[Pb(C3H2O4)(OH)(H2O)2]⁻(aq), distorted seesaw, singlet, ligand bound by 1 carboxyl O; ligand, in any protonation state: malonate by ωB97M-V/SMD//B3LYP-D4 with no outer waters -> WBI of the Pb–O bond to the ligand's carboxyl group 0.31, Pb–OH Wiberg bond index 0.59, smallest Pb–O(water) Wiberg bond index (WBI) 0.19, largest Pb–water Wiberg bond order 0.20